Simulation summary

compound	symmetry	system	method	result
monoclinic ClGd2HO3	#6	-	a learned potential, on slabs that it relaxed and DFT didn't	area-weighted surface energy of the Wulff shape (MLIP-relaxed slabs, no DFT relaxation) 0.71 J/m^2; area fraction of the dominant facet family in the Wulff shape (MLIP-relaxed slabs, no DFT relaxation) 36 %; flatness of the equilibrium crystal shape from slabs relaxed with a machine-learning potential rather than DFT 1.79; elongation of the Wulff construction from slabs optimized with a machine learning interatomic potential but not with DFT 1.1; sphericity of the equilibrium crystal shape from slabs relaxed with a machine-learning potential rather than DFT 0.83
tetragonal Ca2IrMnSi2	#129	-	a learned potential, on slabs that it relaxed and DFT didn't	area-weighted surface energy of the Wulff shape (MLIP-relaxed slabs, no DFT relaxation) 1.01 J/m^2; area fraction of the dominant facet family in the Wulff shape (MLIP-relaxed slabs, no DFT relaxation) 44 %; flatness of the equilibrium crystal shape from slabs relaxed with a machine-learning potential rather than DFT 1.91; elongation of the Wulff construction from slabs optimized with a machine learning interatomic potential but not with DFT 1; sphericity of the equilibrium crystal shape from slabs relaxed with a machine-learning potential rather than DFT 0.86
monoclinic BaO6PtSe2	#12	-	a learned potential, on slabs that it relaxed and DFT didn't	area-weighted surface energy of the Wulff shape (MLIP-relaxed slabs, no DFT relaxation) 0.46 J/m^2; area fraction of the dominant facet family in the Wulff shape (MLIP-relaxed slabs, no DFT relaxation) 51 %; flatness of the equilibrium crystal shape from slabs relaxed with a machine-learning potential rather than DFT 2.45; elongation of the Wulff construction from slabs optimized with a machine learning interatomic potential but not with DFT 1.15; sphericity of the equilibrium crystal shape from slabs relaxed with a machine-learning potential rather than DFT 0.75
rhombohedral BaF4Hg	#166	-	a learned potential, on slabs that it relaxed and DFT didn't	area-weighted surface energy of the Wulff shape (MLIP-relaxed slabs, no DFT relaxation) 0.30 J/m^2; area fraction of the dominant facet family in the Wulff shape (MLIP-relaxed slabs, no DFT relaxation) 83 %; flatness of the equilibrium crystal shape from slabs relaxed with a machine-learning potential rather than DFT 1; elongation of the Wulff construction from slabs optimized with a machine learning interatomic potential but not with DFT 1.6; sphericity of the equilibrium crystal shape from slabs relaxed with a machine-learning potential rather than DFT 0.84
monoclinic AlEuF5	#12	-	a learned potential, on slabs that it relaxed and DFT didn't	area-weighted surface energy of the Wulff shape (MLIP-relaxed slabs, no DFT relaxation) 0.47 J/m^2; area fraction of the dominant facet family in the Wulff shape (MLIP-relaxed slabs, no DFT relaxation) 31 %; flatness of the equilibrium crystal shape from slabs relaxed with a machine-learning potential rather than DFT 1.3; elongation of the Wulff construction from slabs optimized with a machine learning interatomic potential but not with DFT 1.38; sphericity of the equilibrium crystal shape from slabs relaxed with a machine-learning potential rather than DFT 0.88
TlPbErO3	Pnma	-	a learned potential, on slabs that it relaxed and DFT didn't	area-weighted surface energy of the Wulff shape (MLIP-relaxed slabs, no DFT relaxation) 0.65 J/m^2; area fraction of the dominant facet family in the Wulff shape (MLIP-relaxed slabs, no DFT relaxation) 57 %; flatness of the equilibrium crystal shape from slabs relaxed with a machine-learning potential rather than DFT 1.04; elongation of the Wulff construction from slabs optimized with a machine learning interatomic potential but not with DFT 1.3; sphericity of the equilibrium crystal shape from slabs relaxed with a machine-learning potential rather than DFT 0.89
hexagonal GdPPt	#187	face: (0 0 1)	a learned potential, on slabs that it relaxed and DFT didn't	area-weighted surface energy of the Wulff shape (MLIP-relaxed slabs, no DFT relaxation) 1.54 J/m^2; area fraction of the dominant facet family in the Wulff shape (MLIP-relaxed slabs, no DFT relaxation) 70 %; flatness of the equilibrium crystal shape from slabs relaxed with a machine-learning potential rather than DFT 1.11; elongation of the Wulff construction from slabs optimized with a machine learning interatomic potential but not with DFT 1; sphericity of the equilibrium crystal shape from slabs relaxed with a machine-learning potential rather than DFT 0.93; {001} contribution to the surface area of the equilibrium crystal shape (ECS), from slabs optimized with an ML potential rather than DFT 1 %
hexagonal CaOSeZn	#186	face: (1 1 6)	a learned potential, on slabs that it relaxed and DFT didn't	area-weighted surface energy of the Wulff shape (MLIP-relaxed slabs, no DFT relaxation) 0.79 J/m^2; area fraction of the dominant facet family in the Wulff shape (MLIP-relaxed slabs, no DFT relaxation) 66 %; flatness of the equilibrium crystal shape from slabs relaxed with a machine-learning potential rather than DFT 1; elongation of the Wulff construction from slabs optimized with a machine learning interatomic potential but not with DFT 2; sphericity of the equilibrium crystal shape from slabs relaxed with a machine-learning potential rather than DFT 0.87; {116} contribution to the surface area of the equilibrium crystal shape (ECS), from slabs optimized with an ML potential rather than DFT 34 %
delta-AuSn	#194	-	a learned potential, on slabs that it relaxed and DFT didn't	area-weighted surface energy of the Wulff shape (MLIP-relaxed slabs, no DFT relaxation) 0.96 J/m^2; area fraction of the dominant facet family in the Wulff shape (MLIP-relaxed slabs, no DFT relaxation) 21 %; flatness of the equilibrium crystal shape from slabs relaxed with a machine-learning potential rather than DFT 1; elongation of the Wulff construction from slabs optimized with a machine learning interatomic potential but not with DFT 1.11; sphericity of the equilibrium crystal shape from slabs relaxed with a machine-learning potential rather than DFT 0.97
NdBiOS2	P4/nmm	-	a learned potential, on slabs that it relaxed and DFT didn't	area-weighted surface energy of the Wulff shape (MLIP-relaxed slabs, no DFT relaxation) 0.53 J/m^2; area fraction of the dominant facet family in the Wulff shape (MLIP-relaxed slabs, no DFT relaxation) 57 %; flatness of the equilibrium crystal shape from slabs relaxed with a machine-learning potential rather than DFT 2.41; elongation of the Wulff construction from slabs optimized with a machine learning interatomic potential but not with DFT 1; sphericity of the equilibrium crystal shape from slabs relaxed with a machine-learning potential rather than DFT 0.77
EuF3	Cmcm	-	a learned potential, on slabs that it relaxed and DFT didn't	area-weighted surface energy of the Wulff shape (MLIP-relaxed slabs, no DFT relaxation) 0.68 J/m^2; area fraction of the dominant facet family in the Wulff shape (MLIP-relaxed slabs, no DFT relaxation) 32 %; flatness of the equilibrium crystal shape from slabs relaxed with a machine-learning potential rather than DFT 1.37; elongation of the Wulff construction from slabs optimized with a machine learning interatomic potential but not with DFT 1; sphericity of the equilibrium crystal shape from slabs relaxed with a machine-learning potential rather than DFT 0.89